Computed values

PuBrCl2 (Cc, #9) by r2SCAN+rVV10 => electron density-of-states effective mass 5.5 m_e, effective density of states at the conduction band edge at 300 K 3.2e+20 cm⁻³, energy difference from the first conduction band to the next with the same spin 0.02 eV, energy separation to the opposite-spin conduction band minimum 1.67 eV, valence band DOS mass 24 m_e, VB effective density of states at 300 K 3e+21 cm⁻³
C8H10N4O2 (P-1, #2) by r2SCAN+rVV10 shifted to the HSE06 gap => refractive index in the long-wavelength limit 2.02, high-frequency dielectric constant ε_∞ 4.09, 589 nm refractive index 2.39, static electronic birefringence 1.043, 589 nm birefringence 1.793, optical absorption edge at 1 μm⁻¹ (direct transitions only) 2.55 eV
SrMnAsF (P4/nmm, #129) by r²SCAN => V_zz at the Sr nucleus 1.29 ×10²¹ V/m², quadrupole asymmetry parameter for strontium 0.00, Sr quadrupolar coupling constant C_Q (absolute value) 9.52 MHz, highest ν_NQR(Sr) 1.59 MHz, V_zz at the Mn nucleus 1.90 ×10²¹ V/m², quadrupole asymmetry parameter for manganese 0.00
U4Ru7Ge6 (Im-3m, #229) by r²SCAN => absolute value of the spin moment μ_S at the U site (SOC included) 1.61 μB, absolute value of the spin moment μ_S at the Ru site (SOC included) 0.30 μB, total spin mag. moment incl. SO coupling 5.64 μB per formula unit